Sc4In2GaN7 (space group No. 160)
functional: HISS
calculated min. direct gap: 3.349 eV

Mg4SSe3 (space group Pm-3m), -0.5% uniaxial strain along [001]
functional: DD-r2SCANH
calculated min. direct gap: 3.408 eV

Ca2Zn2AsS2Cl (space group No. 44)
functional: HSE06
calculated min. direct gap: 1.503 eV

VF5 (space group Cc), at 1.5 GPa
functional: DD-r2SCANH
calculated min. direct gap: 8.072 eV

KPdO6Br (space group No. 149)
functional: evGW0@PBEsol
calculated min. direct gap: 3.462 eV

SrPdO3 (space group C2/m), +2% biaxial strain in the (010) plane, other dimensions held
functional: r2SCAN+D3(BJ)
calculated min. direct gap: 1.902 eV

ZnTe (space group F-43m), +2.25% biaxial strain in the (111) plane, other dimensions held
functional: HSE06
calculated min. direct gap: 1.919 eV
measured: unstrained ZnTe (F-43m): band gap = 2.2 eV (approximate)

Pb2Zn2S3Se (space group No. 166)
functional: mBEEF
remark: doubtful: the gap is so narrow that the bands may be crossed or inverted
calculated min. direct gap: 1.277 eV